Simulation summary

gas-phase silylation reaction CuCl + Si₂H₆ → Cu(SiH₃) + SiH₃Cl
functional: CCSD(T)//ωB97X-D3(BJ)
remark: not checked against measurements; the saddle lies below the separated products; its basis overbinds saddles with such heavy atoms, so the barrier is probably too low
H(TS) − H(separated reactants) at 298 K on the singlet (S = 0) surface: -30.1 kJ/mol

gas-phase reaction Ru(cyclo[CHCHCHCHN])(EtCp) + SiH(NH2)3 → RuH(cyclo[CHCHCHCHN]) + Si(NH2)3(cyclo[C(CH2CH3)CHCHCHCH]), second reactant: a molecular model of a hydride on nitride; surface modeled: silicon nitride
functional: PW6B95-D3(BJ)//ωB97X-D3(BJ)
remark: not checked against measurements; the saddle lies below the separated products; another of the model's groups binds in the highest saddle, which may lie too low
H(TS) − H(separated reactants) at 298 K on the singlet (S = 0) surface: 204.3 kJ/mol

vapor-phase conversion of Co(CO)₂(NO) into CoH(OH)(CO)₂(NO) via H₂O oxidative addition
functional: r2SCAN-D4//ωB97X-D3(BJ)
remark: the same calculation in ωB97M-V missed its lab check on activation energies; spin-contaminated
H(TS) − H(separated reactants) at 298 K on the singlet (S = 0) surface: 99.7 kJ/mol

the gas-phase reaction Si(CH3)3(N(CH3)2) + SiH(NH2)3 → SiH(CH3)3 + Si(NH2)3(N(CH3)2), second reactant: a molecular model of a hydride on nitride; surface modeled: silicon nitride
functional: ωB97M-V//ωB97X-D3(BJ)
remark: not checked against measurements
H(TS) − H(separated reactants) at 298 K on the singlet (S = 0) surface: 94.9 kJ/mol

the gas-phase reaction Se(tBu)2 → SeH(tBu) + Me2C=CH2
functional: PBE0-D3(BJ)
remark: not checked against measurements
Δ‡H at 298 K (one step): 203.6 kJ/mol
single-step entropy of the transition state relative to the reactants at 298 K and 1 bar: 31 J/(mol K)

gas-phase reaction Ga(NEtMe)3 + HF → GaF(NEtMe)2 + HNEtMe
functional: ωB97M(2)//PBE0-D3(BJ)
remark: not checked against measurements; the reactants first form a complex; the barrier from the reactants' complex may be much higher
enthalpy of activation at 298 K (one step, relative to separated reactants): -45.1 kJ/mol

the gas-phase reaction TiCpH(NMe2)2 → TiCp(NMe2) + HNMe2
functional: ωB97M(2)//PBE0-D3(BJ)
remark: not checked against measurements; the saddle lies below the separated products; the program warned about an electronic state; the products need a change of spin
Δ‡H at 298 K (one step): 172.0 kJ/mol

the gas-phase reaction La(OtBu)3 + NH3 → La(NH2)(OtBu)2 + tBuOH
functional: ωB97M-V//PBE0-D3(BJ)
remark: not checked against measurements; the saddle lies below the separated products; the reactants first form a complex; the barrier from the reactants' complex may be much higher
enthalpy of activation at 298 K (one step, relative to separated reactants): -8.0 kJ/mol
single-step Gibbs energy of the transition state relative to separated reactants at 298 K and 1 bar: 36 kJ/mol
single-step Gibbs energy of the transition state relative to separated reactants at 500 K and 1 bar: 67 kJ/mol
single-step Gibbs energy of the transition state relative to separated reactants at 700 K and 1 bar: 98 kJ/mol

gas-phase reaction AlCl2(NHiPr) → AlHCl2 + HN=CMe2
functional: CCSD(T)//PBE0-D3(BJ)
remark: not checked against measurements; the saddle lies below the separated products
Δ‡H at 298 K (one step): 134.8 kJ/mol

gas-phase reaction Ru(EtCp)(dmpd) + HF → Ru(dmpd)F + EtCpH, dmpd: 2,4-dimethylpentadienyl
functional: PBE0-D3(BJ)
remark: not checked against measurements; the saddle lies below the separated products; the barrier from the reactants' complex may be much higher
enthalpy of activation at 298 K (one step, relative to separated reactants): 130.0 kJ/mol
ΔS_act at 298 K, 1 bar (one step, reactants at infinite separation): -141 J/(mol K)

gas-phase reaction MoO2Br2 + B(OH)(OSiH3)2 → MoO2(OB(OSiH3)2)Br + HBr, second reactant: a molecular model of boron's hydroxyl; surface modeled: silica
functional: PW6B95-D3(BJ)//ωB97X-D3(BJ)
remark: not checked against measurements; another of the model's groups binds in the highest saddle, which may lie too low
H(TS) − H(separated reactants) at 298 K on the singlet (S = 0) surface: 55.8 kJ/mol

the gas-phase reaction BF3 + H2O → BF2(OH) + HF
functional: ωB97M(2)//PBE0-D3(BJ)
remark: not checked against measurements; the barrier from the reactants' complex may be much higher
enthalpy of activation at 298 K (one step, relative to separated reactants): 67.4 kJ/mol